Calculated properties

compound, space group, functional, net magnetic moment μ [μB/atom]
CrSiO₃, Fmmm, r²SCAN+U, 0.00
Hf₅B₂, C2/m, DFT-r2SCAN, 0.00
Pt₄CuSb₃, P6/mmm, r²SCAN+rVV10, 0.00
YSc₄N₅, P1̄, DFT-r2SCAN, 0.00
Ca₂OSe, Cmcm, DFT-r2SCAN, 0.00
Li₄CoFeS₄, I4̄, DFT-r2SCAN, 0.10
Y2Zr2O2N2I3F, Pmmn, r²SCAN+rVV10, 0.00
SrMn₂As₂, P3̄m1, DFT-r2SCAN, 0.00
YGaMoO₆, Pc, DFT-r2SCAN, 0.00
double perovskite Sr₂YbRuO₆, -, DFT-r2SCAN, 0.00
LiFeO₂, Fdd2, DFT-HSE06, 0.00
MgCdTe₂, P4̄2₁m, r²SCAN+rVV10, 0.00